Calculated properties

formula	space group	system	functional	remark	formation energy from the elements [eV per atom]
TaMo3S4Se4	Pm	sheet, 1 layer	r2SCAN+SOC	doubtful: it includes the strain energy of another functional's geometry	-0.90